crystal  symmetry  case  functional  remark  result
CuAu-ordered GaAlAs2  P-4m2, no. 115  face: (1 1 2)  a search for surface states (r2SCAN+rVV10)  -  calculated combined extension of occupied and unoccupied surface states into the gap 0.23 eV; calculated extension of filled surface states into the gap from the valence band edge 0.00 eV; calculated extension of empty surface states into the gap from the conduction band edge 0.23 eV
MgGa2GeN4  Pmn21  -  a search for surface states (r2SCAN)  -  calculated combined extension of occupied and unoccupied surface states into the gap 0.30 eV; calculated extension of filled surface states into the gap from the valence band edge 0.15 eV; calculated extension of empty surface states into the gap from the conduction band edge 0.15 eV
orthorhombic calcium titanium trioxide  Pnma, no. 62  face: (0 1 0), atoms: as cut  a search for surface states (r2SCAN)  -  calculated combined extension of occupied and unoccupied surface states into the gap 1.25 eV; calculated extension of filled surface states into the gap from the valence band edge 1.24 eV; calculated extension of empty surface states into the gap from the conduction band edge 0.01 eV
ZnIn2SnO6  R3, no. 146  -  a search for surface states (r2SCAN)  may differ on a face or cut of like energy; a learned potential puts a cut that couldn't be used 0.26 J/m² lower  calculated combined extension of occupied and unoccupied surface states into the gap 0.85 eV; calculated extension of filled surface states into the gap from the valence band edge 0.85 eV
HfW2O8  C2/c  face: (1 1 0), atoms: as cut  a search for surface states (r2SCAN)  -  calculated combined extension of occupied and unoccupied surface states into the gap 2.51 eV; calculated extension of filled surface states into the gap from the valence band edge 2.51 eV; calculated extension of empty surface states into the gap from the conduction band edge 0.00 eV
CuAlSiSe4  I-4  -  a search for surface states (r2SCAN)  -  calculated combined extension of occupied and unoccupied surface states into the gap 0.00 eV; calculated extension of filled surface states into the gap from the valence band edge 0.00 eV; calculated extension of empty surface states into the gap from the conduction band edge 0.00 eV
CaIn2O4  Fd-3m  face: (1 0 0), atoms: as cut  a search for surface states (r2SCAN)  -  calculated combined extension of occupied and unoccupied surface states into the gap 2.36 eV; calculated extension of filled surface states into the gap from the valence band edge 1.22 eV; calculated extension of empty surface states into the gap from the conduction band edge 1.14 eV
chalcopyrite cadmium tin diphosphide  -  face: (1 1 0)  a search for surface states (r2SCAN)  -  calculated combined extension of occupied and unoccupied surface states into the gap 0.00 eV; calculated extension of filled surface states into the gap from the valence band edge 0.00 eV; calculated extension of empty surface states into the gap from the conduction band edge 0.00 eV
BaSbTe3  P212121, no. 19  -  a search for surface states (r2SCAN+rVV10)  may differ on a face or cut of like energy; a narrow gap among heavy atoms, without spin-orbit coupling  calculated combined extension of occupied and unoccupied surface states into the gap 0.48 eV
RuPS  P21/c, no. 14  face: (0 1 0)  a search for surface states (r2SCAN)  -  calculated combined extension of occupied and unoccupied surface states into the gap 0.39 eV; calculated extension of filled surface states into the gap from the valence band edge 0.39 eV; calculated extension of empty surface states into the gap from the conduction band edge 0.00 eV
Cu2CdSnTe4  I-42m  -  a search for surface states (r2SCAN)  a narrow gap among heavy atoms, without spin-orbit coupling  calculated combined extension of occupied and unoccupied surface states into the gap 0.00 eV; calculated extension of filled surface states into the gap from the valence band edge 0.00 eV; calculated extension of empty surface states into the gap from the conduction band edge 0.00 eV
Ho3ScO6  Ia-3  -  a search for surface states (r2SCAN)  4f levels left out  calculated combined extension of occupied and unoccupied surface states into the gap 0.68 eV; calculated extension of filled surface states into the gap from the valence band edge 0.45 eV; calculated extension of empty surface states into the gap from the conduction band edge 0.23 eV
wurtzite boron monophosphide  P63mc, no. 186  face: (1 1 0)  a search for surface states (r2SCAN)  -  calculated combined extension of occupied and unoccupied surface states into the gap 0.57 eV; calculated extension of filled surface states into the gap from the valence band edge 0.00 eV; calculated extension of empty surface states into the gap from the conduction band edge 0.57 eV
AgZn2AlS4  I-42m  face: (1 1 0)  a search for surface states (r2SCAN+rVV10)  -  calculated combined extension of occupied and unoccupied surface states into the gap 0.07 eV; calculated extension of filled surface states into the gap from the valence band edge 0.07 eV; calculated extension of empty surface states into the gap from the conduction band edge 0.00 eV
alpha-bismuth tetratitanate  -  -  a search for surface states (r2SCAN)  -  calculated combined extension of occupied and unoccupied surface states into the gap 0.10 eV; calculated extension of filled surface states into the gap from the valence band edge 0.10 eV; calculated extension of empty surface states into the gap from the conduction band edge 0.00 eV
CdAsP  Pna21  face: (1 1 0)  a search for surface states (r2SCAN)  -  calculated combined extension of occupied and unoccupied surface states into the gap 0.06 eV; calculated extension of filled surface states into the gap from the valence band edge 0.00 eV; calculated extension of empty surface states into the gap from the conduction band edge 0.06 eV